DFT results

Formula  System  Functional  Remark  Log10 of the defect's diffusivity in cm²/s (charge +1, at 100 °C)  Log10 of the defect's diffusivity in cm²/s (charge +1, at 200 °C)  Log10 of the defect's diffusivity in cm²/s (charge +1, at 300 °C)  Log10 of the defect's diffusivity in cm²/s (charge +1, at 400 °C)
H interstitial in amorphous In-Ga-Zn-O (In:Ga:Zn = 1:2:1)  structure 6, 171 atoms per cell  r²SCAN + transition-state theory  a learned potential made the glass; the activation energy is too high, to judge by measurements  -13.8  -11.3  -9.7  -8.7